{"formula": "C18H16FNO", "sg": "#4", "xc": "HSE06", "calculated least direct gap [eV]": 4.07, "calculated band gap with spin-orbit coupling [eV]": 4.07}